Simulation summary

crystal & system & functional & remark & result \\
\hline
a-InGaZnO4 & O atom (bonded to 1 In, 2 Ga and 1 Zn; 3.04 Å from the defect) at interstitial H (charge -1; as a hydroxyl; nearest metals Zn at 2.5 Å, Zn at 2.6 Å, In at 2.6 Å, In at 2.8 Å and Ga at 2.9 Å) & DFT-r2SCAN & such values missed their lab check; a learned potential made the glass; metals trap two of the electrons, and in HSE06 such forms are almost never as stable as charge +1; includes a lasting rearrangement of the glass & electric quadrupole coupling constant C_Q of the O-17 nucleus 2.86 MHz; η (EFG) 0.77 \\
amorphous indium zinc oxide with an atomic In:Zn ratio of 1:3 & O atom (bonded to 1 In and 3 Zn at 1.96 to 2.13 Å), defect-free, melt-quenched sample 1 & HSE06 on r²SCAN geometries & such values missed their lab check; a learned potential made the glass & electric quadrupole coupling constant C_Q of the O-17 nucleus -3.68 MHz \\
amorphous In-Ga-Zn-O (In:Ga:Zn = 1:2:1) & O atom (bonded to 2 In and 2 Ga; 3.27 Å from the defect) at an O vacancy (charge 0; the missing O was bonded to 1 In, 2 Ga and 1 Zn; nearest metals In at 1.4 Å, Ga at 1.8 Å, Zn at 2.5 Å, Ga at 2.5 Å and Ga at 3.5 Å) & LAK on r²SCAN geometries & such values missed their lab check; a learned potential made the glass & electric quadrupole coupling constant C_Q of the O-17 nucleus -2.38 MHz \\
amorphous gallium zinc oxide with an atomic Ga:Zn ratio of 5:1 & O atom (neighbours Ga at 1.88 Å (which has 4 O), Ga at 1.98 Å (4 O), Ga at 2.05 Å (5 O), Zn at 2.15 Å (4 O); 3.74 Å from the defect) at an O vacancy holding one H (charge -1; as H on metal; the missing O was bonded to 3 Ga; nearest metals Ga at 1.3 Å, Ga at 2.0 Å, Ga at 2.4 Å, Ga at 3.0 Å and Ga at 3.5 Å) & HSE06 on r²SCAN geometries & such values missed their lab check; a learned potential made the glass; metals trap two of the electrons, and in HSE06 such forms are almost never as stable as charge +1 & electric quadrupole coupling constant C_Q of the O-17 nucleus 2.17 MHz; η (EFG) 0.65 \\
amorphous gallium zinc oxide with an atomic Ga:Zn ratio of 1:2 & O atom (bonded to 1 Ga and 3 Zn; 3.92 Å from the defect) at an O vacancy holding one H (charge +1; as H on metal; the missing O was bonded to 2 Ga and 1 Zn; nearest metals Ga at 1.7 Å, Zn at 2.9 Å, Ga at 3.0 Å, Zn at 3.4 Å and Zn at 3.4 Å) & HSE06 on r²SCAN geometries & such values missed their lab check; a learned potential made the glass & electric quadrupole coupling constant C_Q of the O-17 nucleus -2.80 MHz \\
amorphous In-Ga-Zn oxide (In:Ga:Zn = 2:3:1) & O atom (bonded to 1 In, 1 Ga and 1 Zn; 3.52 Å from the defect) at an O vacancy holding one H (charge +1; as H on metal; the missing O was bonded to 2 In, 1 Ga and 1 Zn; nearest metals Ga at 1.8 Å, In at 2.1 Å, Zn at 2.5 Å, In at 2.5 Å and In at 3.6 Å) & LAK on r²SCAN geometries & such values missed their lab check; a learned potential made the glass & electric quadrupole coupling constant C_Q of the O-17 nucleus 5.04 MHz \\
amorphous In-Ga-Zn-O (In:Ga:Zn = 5:1:6) & O atom (neighbours Zn at 1.92 Å (which has 5 O), In at 2.04 Å (6 O), In at 2.09 Å (6 O); 3.72 Å from the defect) at interstitial H (charge -1; as H on metal; nearest metals Zn at 1.7 Å, Zn at 1.8 Å, In at 2.6 Å, In at 2.9 Å and Ga at 3.0 Å) & DFT-r2SCAN & such values missed their lab check; a learned potential made the glass; usually not the lowest form at this charge & electric quadrupole coupling constant C_Q of the O-17 nucleus 4.25 MHz; η (EFG) 0.49 \\
amorphous In-Ga-Zn-O (In:Ga:Zn = 1:1:4) & O atom (bonded to 1 In, 1 Ga and 2 Zn; 3.47 Å from the defect) at an O vacancy holding one H (charge -1; as H on metal; the missing O was bonded to 4 Zn; nearest metals Zn at 1.5 Å, Zn at 1.7 Å, In at 2.1 Å, Zn at 2.7 Å and Zn at 3.3 Å) & HSE06 on r²SCAN geometries & such values missed their lab check; a learned potential made the glass; it may ionize in a larger cell; metals trap two of the electrons, and in HSE06 such forms are almost never as stable as charge +1 & electric quadrupole coupling constant C_Q of the O-17 nucleus 2.56 MHz \\
amorphous In-Zn oxide (In:Zn = 1:1) & O atom (neighbours In at 2.03 Å (which has 5 O), In at 2.07 Å (6 O), In at 2.14 Å (6 O); 3.11 Å from the defect) at an O vacancy holding one H (charge +1; as H on metal; the missing O was bonded to 3 In and 1 Zn; nearest metals In at 2.0 Å, In at 2.3 Å, In at 2.5 Å, Zn at 2.6 Å and Zn at 2.6 Å) & LAK on r²SCAN geometries & such values missed their lab check; a learned potential made the glass & electric quadrupole coupling constant C_Q of the O-17 nucleus 4.88 MHz; η (EFG) 0.59 \\
amorphous In-Ga-Zn-O (In:Ga:Zn = 4:1:1) & O atom (bonded to 3 In at 2.00 to 2.11 Å), defect-free, melt-quenched sample 2 & DFT-r2SCAN & such values missed their lab check; a learned potential made the glass & electric quadrupole coupling constant C_Q of the O-17 nucleus 5.19 MHz; η (EFG) 0.30 \\
amorphous In-Ga-Zn-O (In:Ga:Zn = 4:2:3) & O atom (bonded to 2 In, 1 Ga and 1 Zn; 3.88 Å from the defect) at an O vacancy holding one H (charge -1; as H on metal; the missing O was bonded to 3 In; nearest metals In at 1.4 Å, In at 2.1 Å, In at 2.3 Å, Zn at 2.9 Å and Zn at 3.3 Å) & HSE06 on r²SCAN geometries & such values missed their lab check; a learned potential made the glass; it may ionize in a larger cell; metals trap two of the electrons, and in HSE06 such forms are almost never as stable as charge +1 & electric quadrupole coupling constant C_Q of the O-17 nucleus -3.29 MHz \\
amorphous In-Ga-Zn-O (In:Ga:Zn = 1:3:6) & O atom (bonded to 1 In, 1 Ga and 2 Zn at 1.83 to 2.47 Å), defect-free, melt-quenched sample 1 & DFT-r2SCAN & such values missed their lab check; a learned potential made the glass & electric quadrupole coupling constant C_Q of the O-17 nucleus 2.92 MHz; η (EFG) 0.59 \\
amorphous In-Ga-Zn-O (In:Ga:Zn = 1:1:2) & O atom (bonded to 1 In, 1 Ga and 1 Zn; 2.99 Å from the defect) at an O vacancy (charge +2; the missing O was bonded to 1 In and 2 Ga; nearest metals In at 2.2 Å, Ga at 3.0 Å, Ga at 3.0 Å, Zn at 3.1 Å and Ga at 3.4 Å) & LAK on r²SCAN geometries & such values missed their lab check; a learned potential made the glass & electric quadrupole coupling constant C_Q of the O-17 nucleus 5.83 MHz \\
amorphous indium zinc oxide with an atomic In:Zn ratio of 1:2 & O atom (bonded to 1 In and 3 Zn; 3.93 Å from the defect) at an O vacancy (charge 0; the missing O was bonded to 2 In and 3 Zn; nearest metals Zn at 2.0 Å, In at 2.0 Å, Zn at 2.1 Å, In at 2.2 Å and Zn at 2.5 Å) & LAK on r²SCAN geometries & such values missed their lab check; a learned potential made the glass; it may ionize in a larger cell & electric quadrupole coupling constant C_Q of the O-17 nucleus 2.06 MHz \\
amorphous indium gallium oxide with an atomic In:Ga ratio of 1:5 & O atom (bonded to 3 Ga at 1.82 to 1.97 Å) (the higher in coupling of 2 such), defect-free, melt-quenched sample 2 & LAK on r²SCAN geometries & such values missed their lab check; a learned potential made the glass & electric quadrupole coupling constant C_Q of the O-17 nucleus 5.33 MHz \\
amorphous gallium zinc oxide with an atomic Ga:Zn ratio of 1:5 & O atom (bonded to 1 Ga and 2 Zn at 1.84 to 1.95 Å), defect-free, melt-quenched sample 2 & DFT-r2SCAN & such values missed their lab check; a learned potential made the glass; the sign means little, as η is near 1 & electric quadrupole coupling constant C_Q of the O-17 nucleus 4.63 MHz; η (EFG) 0.96 \\
amorphous In-Ga-Zn-O (In:Ga:Zn = 3:1:2) & O atom (bonded to 3 In and 1 Zn; 2.26 Å from the defect) at interstitial H (charge -1; as a hydroxyl; nearest metals Zn at 2.3 Å, In at 2.4 Å, In at 2.7 Å, In at 2.8 Å and In at 3.0 Å) & HSE06 on r²SCAN geometries & such values missed their lab check; a learned potential made the glass; metals trap two of the electrons, and in HSE06 such forms are almost never as stable as charge +1; includes a lasting rearrangement of the glass & electric quadrupole coupling constant C_Q of the O-17 nucleus 1.17 MHz \\
amorphous indium gallium oxide with an atomic In:Ga ratio of 1:1 & O atom (bonded to 2 In and 2 Ga; 3.30 Å from the defect) at an O vacancy (charge 0; the missing O was bonded to 1 In and 2 Ga; nearest metals Ga at 1.4 Å, Ga at 1.6 Å, In at 2.6 Å, In at 3.8 Å and In at 3.9 Å) & DFT-r2SCAN & such values missed their lab check; a learned potential made the glass & electric quadrupole coupling constant C_Q of the O-17 nucleus -3.05 MHz; η (EFG) 0.75 \\
amorphous In-Ga-Zn-O (In:Ga:Zn = 2:1:1) & O atom (bonded to 1 In, 1 Ga and 1 Zn; 3.07 Å from the defect) at an O vacancy (charge +2; the missing O was bonded to 1 In and 2 Ga; nearest metals Ga at 2.3 Å, In at 2.5 Å, Ga at 2.6 Å, In at 3.1 Å and In at 3.6 Å) & LAK on r²SCAN geometries & such values missed their lab check; a learned potential made the glass & electric quadrupole coupling constant C_Q of the O-17 nucleus 4.93 MHz \\
amorphous In-Ga-Zn-O (In:Ga:Zn = 1:3:2) & O atom (bonded to 2 Ga and 2 Zn; 2.07 Å from the defect) at interstitial H (charge +1; as a hydroxyl; nearest metals Zn at 2.4 Å, Zn at 2.5 Å, Ga at 2.6 Å, Zn at 2.7 Å and In at 2.7 Å) & HSE06 on r²SCAN geometries & such values missed their lab check; a learned potential made the glass & electric quadrupole coupling constant C_Q of the O-17 nucleus 3.17 MHz \\
amorphous gallium zinc oxide with an atomic Ga:Zn ratio of 1:1 & O atom (bonded to 2 Ga and 1 Zn; 3.77 Å from the defect) at interstitial H (charge -1; as H on metal; nearest metals Zn at 1.7 Å, Zn at 1.8 Å, Ga at 2.5 Å, Zn at 3.1 Å and Ga at 3.3 Å) & DFT-r2SCAN & such values missed their lab check; a learned potential made the glass; usually not the lowest form at this charge & electric quadrupole coupling constant C_Q of the O-17 nucleus 5.59 MHz; η (EFG) 0.44 \\
amorphous In-Ga-Zn-O (In:Ga:Zn = 2:2:1) & O atom (bonded to 1 In and 2 Ga; 2.40 Å from the defect) at interstitial H (charge +1; as a hydroxyl; nearest metals Ga at 2.4 Å, In at 2.5 Å, Ga at 2.5 Å, Zn at 2.6 Å and Ga at 2.9 Å) & DFT-r2SCAN & such values missed their lab check; a learned potential made the glass & electric quadrupole coupling constant C_Q of the O-17 nucleus 4.60 MHz; η (EFG) 0.70 \\
amorphous indium gallium oxide with an atomic In:Ga ratio of 3:1 & O atom (bonded to 3 In and 1 Ga; 3.06 Å from the defect) at an O vacancy (charge 0; the missing O was bonded to 3 In; nearest metals In at 1.8 Å, In at 2.2 Å, In at 2.3 Å, In at 2.8 Å and Ga at 3.8 Å) & LAK on r²SCAN geometries & such values missed their lab check; a learned potential made the glass & electric quadrupole coupling constant C_Q of the O-17 nucleus -2.81 MHz \\